Calculated properties

NaAu<sub>4</sub>In<sub>2</sub> (I4/mcm); linear response in r2SCAN; electron-phonon coupling constant 0.60
YO (Fm-3m); linear response in PBEsol; electron-phonon coupling constant 1.02
ScO (Pmmn); linear response in r2SCAN; electron-phonon coupling constant 0.21
La<sub>2</sub>Rh (Pnma), spin-orbit: if heavy; linear response in r2SCAN; electron-phonon coupling constant 0.74
MgTi<sub>4</sub>N<sub>5</sub> (C2/m), spin-orbit: if heavy; linear response in r2SCAN; electron-phonon coupling constant 0.73
rock-salt ScP (Fm-3m); linear response in r2SCAN; electron-phonon coupling constant 0.11
Hf<sub>2</sub>SiAs<sub>3</sub> (P-4m2); linear response in r2SCAN; electron-phonon coupling constant 0.468
DyAuIn<sub>2</sub> (I4/mmm); linear response in r2SCAN; electron-phonon coupling constant 0.39
Mg<sub>6</sub>Pd (Cmcm); linear response in r2SCAN; electron-phonon coupling constant 0.24